{"compound": "HfNbS₄", "space_group": "P2/m, #10", "system": "vanadium substitutional on Nb, site fraction 1/4", "method": "SevenNet-0 (machine-learned potential)", "remark": "doubtful: it includes the strain energy of another functional's geometry", "substitution energy [eV]": 0.26}
{"compound": "WVS₄", "space_group": "P-6m2, #187", "system": "Sb substitutional on W, site fraction 1/4", "method": "DFT-r2SCAN", "remark": "doubtful: it includes the strain energy of another functional's geometry", "substitution energy [eV]": 5.65}
{"compound": "CaC₂-II", "system": "P substitutional on C, site fraction 1/16", "method": "PW91", "substitution energy [eV]": 0.82}
{"compound": "Cd2HgSTe2", "space_group": "P3m1", "system": "Br substituting for Te (next to 1 Cd and 3 Hg), 1 in 8", "method": "DFT (LDA)", "remark": "doubtful: it includes the strain energy of another functional's geometry", "substitution energy [eV]": -0.20}
{"compound": "K2O6BrCl", "space_group": "R3m", "system": "Se substituting for Cl, 1 in 4", "method": "PET-OMat-S (machine-learned potential)", "remark": "doubtful: it relaxed to a cell whose proportions differ from the given one's by over 8%", "substitution energy [eV]": -1.47}
{"compound": "BiSbTe₃", "space_group": "R3m, #160", "system": "Si substitutional on Bi, site fraction 1/7", "method": "PBE+D3(BJ)", "substitution energy [eV]": 1.09}
{"compound": "GeSiO₄", "space_group": "Cmmm, #65", "system": "Cl substitutional on O (next to 2 Ge and 1 Si), site fraction 1/16", "method": "DFT-PBEsol", "substitution energy [eV]": 7.08}
{"compound": "Tl2BiSbTe4", "space_group": "P-1", "system": "Zn substituting for Tl, 1 in 8", "method": "PW91", "remark": "doubtful: it includes the strain energy of another functional's geometry", "substitution energy [eV]": 1.31}
{"compound": "Ti₂Ag", "space_group": "I4/mmm, #139", "system": "Mg substitutional on Ag, site fraction 1/9", "method": "DFT (LDA)", "substitution energy [eV]": 0.33}
{"compound": "WTi₃O₈", "space_group": "Cmmm, #65", "system": "Bi substitutional on Ti (site 1 of 2), site fraction 1/6", "method": "DFT-PBE", "substitution energy [eV]": 5.51}
{"compound": "HfTaC₂", "space_group": "R-3m, #166", "system": "Ti substitutional on Hf, site fraction 1/7", "method": "DFT (LDA)", "substitution energy [eV]": 0.34}
{"compound": "1T-HfS₂", "system": "I substitutional on S, 1-in-18 doping, with -3% equibiaxial strain parallel to (0001)", "method": "DFT-PBE", "remark": "doubtful: it includes the strain energy of another functional's geometry", "substitution energy [eV]": 1.01}